rev-vdW-DF2 gives W2O5 in Cmmm a density of states within about 0.2 eV of the Fermi energy of 0.265 states/eV per atom.
PBE+D3(BJ) predicts that ScSb3Se3Te3 in Cm has a mean Sc-site bond distance (CN = 5) of 2.779 angstrom.
Experiment gives unstrained ZnS (sphalerite, F-43m) a band gap of 3.6 eV. LDA gives 10H-zinc sulfide (+1.5% uniaxial strain along [0001]) a calculated lowest direct bandgap of 2.285 eV.
PET-OMat-S (machine-learned potential) predicts that GaBAsSb in Pmm2, No. 25 has a shear modulus (VRH average) of 40.02 GPa, a Hill-averaged Young's modulus of 101.5 GPa, a Hill-averaged Poisson ratio of 0.269, a Vickers hardness (empirical model) of 6.043 GPa, a polycrystalline P-wave velocity of 4.819 km/s and a polycrystalline transverse sound velocity of 2.711 km/s.
PBE gives Pb5SnS4Se2 in C2/m, No. 12 (+3% uniaxial strain along [010]) a lattice constant a of 22.08 angstrom, a b lattice parameter of 4.410 angstrom, a unit-cell parameter c of 7.365 angstrom, a volumetric mass density of 7.110 g/cm³, an average distance from each atom to its closest neighbor of 3.002 angstrom and a min. Pb–1NN distance of 2.988 angstrom.
PET-OMAD-S (machine-learned potential) predicts that ordered Ge0.25Si0.75 in Cm, No. 8 (-1% biaxial strain in the (001) plane) has a strain energy Es of 2.429 meV per atom and an average in-plane normal stress (+ tensile, − compressive) of -1.885 GPa.
GLLB-SC gives MgCd2ZnTe4 in Cm, No. 8 (+4.5% shear strain between [100] and [010]) a CBM effective mass of 0.12 m₀.
SevenNet-0 (machine-learned potential) gives BaNi2P2O8 in R-3, No. 148 (+1.5% biaxial strain in the (10-10) plane) a strain energy Es of 1.948 meV per atom and an average in-plane normal stress (+ tensile, − compressive) of 1.642 GPa.
PET-OMAD-S (machine-learned potential) predicts that cubic LaAlO3 in Pm-3m (+3% uniaxial strain along [111]) has a lowest optical-branch frequency at the BZ center (negative for an imaginary mode) of -48.07 1/cm.
In the lab, unstrained AlN (hexagonal, P63mc) shows a density of 3.26 g/cm³ (theoretical). In the lab, unstrained AlN (zincblende, F-43m) shows a = 4.38 Å (metastable polytype). PBE predicts that 3C-aluminum nitride (-1% biaxial strain in the (111) plane) has a lattice constant a of 4.382 angstrom, a volumetric mass density of 3.235 g/cm³, an average distance from each atom to its closest neighbor of 1.895 angstrom, a min. N–1NN distance of 1.895 angstrom, a d_max from N to its first coordination shell of 1.905 angstrom and an out-of-plane strain normal to (111) of 0.350 %.
PBE predicts that Ta3CrO8 in Immm, No. 71 has a mean atomic volume of 11.6 Å3/atom.
PET-OMat-S (machine-learned potential) gives MnFe2 in Fmmm, No. 69 (-1.5% biaxial strain in the (001) plane) a mean atomic volume of 11.0 Å3/atom.
PBE gives Hf2SnGeO8 in Cmmm, No. 65 a calculated lowest direct bandgap of 1.835 eV.
r2SCAN predicts that β1-NiZn (+2% biaxial strain in the (001) plane) has a density of states within about 0.2 eV of the Fermi energy of 0.317 states/eV per atom and a Fermi-surface average of vF of 7.134 10⁵ m/s.
PBEsol predicts that HfNbO4 in P-4m2, No. 115 (-1.5% uniaxial strain along [100]) has a mean atomic volume of 10.5 Å3/atom.
PBE gives BYNO (Ba2YNbO6) in Fm-3m, No. 225 (+0.75% biaxial strain in the (110) plane) a strain energy Es of 1.180 meV per atom and an average in-plane normal stress (+ tensile, − compressive) of 1.840 GPa.